First-principles data

DFT-LDA run on MoSSe (P-6m2), P substituting for Se, under +2% of biaxial strain in the (0001) plane, 1 in 8 (remark: doubtful: it includes the strain energy of another functional's geometry) finished: substitution energy = 1.24 eV
MACE-MPA-0+D3(BJ) (machine-learned potential) run on SnGeS4 (P3m1), Sb substituting for Sn, 1 in 4 finished: substitution energy = 0.90 eV
PET-MAD-S 1.6 (machine-learned potential) run on 1T-TiS2, S-site N (N_S), under +1.5% of biaxial strain in the (0001) plane, 1 in 18 (remark: doubtful: it includes the strain energy of another functional's geometry) finished: substitution energy = 1.08 eV
GGA-PBE run on WTaCuAl5 (P4/mmm), Ag substituting for Cu, 1 in 4 finished: substitution energy = 0.93 eV
MS2 run on L21 NbRu2Al, Nb-site Ta (Ta_Nb), 1 in 8 (remark: doubtful: it includes the strain energy of another functional's geometry) finished: substitution energy = -0.38 eV
GGA-PBEsol run on InGaSSe, In-site Zn (Zn_In) in a sheet, 1 in 9 finished: substitution energy = 0.82 eV
optB88-vdW run on In2Ga2AlSb5 (No. 160), Al-site Cd (Cd_Al), 1 in 4 (remark: doubtful: it includes the strain energy of another functional's geometry) finished: substitution energy = 0.80 eV
GGA-PBE run on InCu3O2 (No. 166), Cu-site Ni (Ni_Cu), 1 in 12 (remark: doubtful: it includes the strain energy of another functional's geometry) finished: substitution energy = 0.20 eV
r2SCAN+SOC run on Ru4GeSi3 (No. 146), Si-site B (B_Si), 1 in 12 (remark: doubtful: it includes the strain energy of another functional's geometry) finished: substitution energy = 1.83 eV
PET-OMat-S (machine-learned potential) run on Ga3V3N8 (Pm), Si substituting for N (site 3 of 8), 1 in 16 finished: substitution energy = 1.16 eV
GGA-PBE run on ScNi2 (Fd-3m), Lu substituting for Sc, 1 in 8 finished: substitution energy = 0.12 eV
r²SCAN run on 4H-SiC, Si-site Sb (Sb_Si) (site 2 of 2), under +1.2% of biaxial strain in the (0001) plane, 1 in 16 (remark: doubtful: it includes the strain energy of another functional's geometry) finished: substitution energy = 4.87 eV
GGA-PBEsol run on ScCu3In2O6 (No. 12), O-site N (N_O) (site 1 of 2), 1 in 18 finished: substitution energy = 3.99 eV
PET-OMAD-S (machine-learned potential) run on Hf2TiCN2 (I4mm), Sn substituting for Ti, 1 in 5 finished: substitution energy = 5.61 eV
PBE+D3(BJ) run on SnPt3S2Se6 (No. 156), Se-site Sb (Sb_Se) (site 6 of 6), 1 in 24 finished: substitution energy = 0.18 eV
PET-OMat-S (machine-learned potential) run on Cd4SeTe3 (No. 160), Cd-site Al (Al_Cd) (site 3 of 4), 1 in 16 finished: substitution energy = 0.35 eV
r²SCAN run on GeSi2N4 (No. 74), N-site O (O_N) (next to 1 Ge and 3 Si), 1 in 16 finished: substitution energy = -0.44 eV
DFT-LDA run on InAuSb2 (No. 160), In-site Mg (Mg_In), 1 in 7 (remark: doubtful: it includes the strain energy of another functional's geometry) finished: substitution energy = 0.23 eV
PET-OMat-S (machine-learned potential) run on RuCo2NiSi8 (No. 123), Co-site Al (Al_Co), 1 in 4 finished: substitution energy = 2.00 eV
PBE+D3(BJ) run on WMoS2Se2 (No. 6), Se-site As (As_Se) (site 1 of 4), 1 in 8 finished: substitution energy = 1.40 eV
rev-vdW-DF2 run on TaV4Mo (No. 216), vanadium-site Nb (Nb_V), 1 in 16 (remark: doubtful: it includes the strain energy of another functional's geometry) finished: substitution energy = 0.69 eV
GGA-PBE run on α-Si3N4, N-site O (O_N) (site 2 of 4), 1 in 16 finished: substitution energy = 1.20 eV
GGA-PBE run on ZrO2 (P42/nmc), Y substituting for Zr, 1 in 8 finished: substitution energy = 2.09 eV
PBE+D3(BJ) run on MnBi2Te4 (No. 166), Mn-site Pb (Pb_Mn), 1 in 4 finished: substitution energy = -0.31 eV
SevenNet-0 (machine-learned potential) run on Zn2SnSiO6 (R3), Ga substituting for Zn (6-fold site), 1 in 8 finished: substitution energy = -0.12 eV
DFT-LDA run on WMoSSe3 (No. 8), S-site P (P_S) (next to 1 Mo and 2 W), 1 in 4 (remark: doubtful: it includes the strain energy of another functional's geometry) finished: substitution energy = 1.71 eV
GGA-PBE run on Hf2PtNiGe2 (No. 115), Ni-site Cu (Cu_Ni), 1 in 4 finished: substitution energy = 1.42 eV
GGA-PBEsol run on rock-salt TiN (No. 225), N-site C (C_N), 1 in 16 finished: substitution energy = 1.89 eV
GGA-PBEsol run on HgZnS2 (No. 156), Hg-site Ag (Ag_Hg) (site 3 of 3), 1 in 9 finished: substitution energy = 0.54 eV
PET-OMat-S (machine-learned potential) run on SnGe4Se2Te3 (No. 8), Se-site Bi (Bi_Se) (site 2 of 2), 1 in 6 finished: substitution energy = 1.17 eV
GGA-PBE run on Si2GeSn (No. 160), Si-site B (B_Si) (next to 1 Ge and 3 Sn), 1 in 14 finished: substitution energy = 0.69 eV
GGA-PBE run on Zn4S3Se (No. 38), Se-site Cl (Cl_Se), 1 in 4 finished: substitution energy = 1.19 eV